{"compound": "(001) Zr2N2O surface", "space_group": "No. 12", "system": "12.2 Å thick", "method": "DFT (PBEsol)", "electron affinity [eV]": 3.62}